First-principles data

| Compound | System | Functional | Remark | Energy released on adsorbing a free atom from vacuum (positive if exothermic) [eV] |
|---|---|---|---|---|
| single Ir adatom on α-cristobalite SiO2(101) with 2.4 OSiMe3 and 2.4 OH per nm² | no reaction with the surface | rev-vdW-DF2 | the same calculation in r2SCAN+rVV10 missed its lab check; may include a change of the surface itself; an atom lies within the surface; rests on an intact structure that is metastable against reacting with the surface | 1.96 |
| single Cu adatom on β-Si3N4(0001) with 6.0 Si-H and 6.0 NH per nm² | no reaction with the surface | r²SCAN+rVV10 | this method missed its lab check | 0.89 |
| single Ru atom adsorbed on bare Si(100) in the p(2×2) asymmetric-dimer reconstruction | not restricted to non-reactive adsorption | HSE06+D3(BJ)//r²SCAN+rVV10 | the same calculation in r2SCAN+rVV10 missed its lab check; it reacts with the surface, and a lower structure may well be missing; the program warned about an electronic state | 4.26 |
| single molybdenum adatom on a bare TiC(100) surface | no reaction with the surface | RPBE | the same calculation in r2SCAN+rVV10 missed its lab check | 3.16 |
| single aluminum atom on the (110) face of tungsten | no reaction with the surface | PBEsol | the same calculation in r2SCAN+rVV10 missed its lab check | 4.24 |
| single cobalt adatom on the clean tantalum-terminated (0001) surface of θ-TaN | no reaction with the surface | RPBE | the same calculation in r2SCAN+rVV10 missed its lab check | 4.43 |
| a single Au adatom on bare TiN(100) | unreacted with the surface | RPBE | the same calculation in r2SCAN+rVV10 missed its lab check | 2.07 |
| single nickel atom on the (111) face of silver | no reaction with the surface | RPBE | the same calculation in r2SCAN+rVV10 missed its lab check | 2.05 |
| single platinum adatom on a bare TaC(100) surface | no reaction with the surface | r²SCAN+rVV10 | this method missed its lab check | 5.07 |
| a single Co adatom on monolayer 1T-HfS2 | unreacted with the surface | rev-vdW-DF2 | the same calculation in r2SCAN+rVV10 missed its lab check | 3.99 |
| single Rh adatom on monolayer MoS2 | no reaction with the surface | HSE06+D3(BJ)//r²SCAN+rVV10 | the same calculation in r2SCAN+rVV10 missed its lab check | 2.72 |
| single Mn adatom on monolayer WS2 | no reaction with the surface | r²SCAN+rVV10 | this method missed its lab check | 0.65 |
| a single Pt adatom on graphene | unreacted with the surface | rev-vdW-DF2 | the same calculation in r2SCAN+rVV10 missed its lab check; the program warned about an electronic state | 1.87 |
| single Cu adatom on monolayer MoTe2 | no reaction with the surface | rev-vdW-DF2 | the same calculation in r2SCAN+rVV10 missed its lab check | 1.35 |
| single gold atom on the (111) face of iridium | no reaction with the surface | PBEsol | the same calculation in r2SCAN+rVV10 missed its lab check | 3.36 |
| a single Ta adatom on bare NiSi(010), in the setting Pnma, whose b is the shortest axis | including any reaction with the surface | r²SCAN+rVV10 | this method missed its lab check; may include a change of the surface itself; it reacts with the surface, and a lower structure may well be missing; the thin slab distorts; the surface is metastable, as it has a lower form | 7.79 |